Calculated properties

* L12 Pt<sub>3</sub>Sn in Pm-3m: DFT-r2SCAN density of states within about 0.2 eV of the Fermi level 0.277 states/eV per atom, mean Fermi velocity 3.225 10⁵ m/s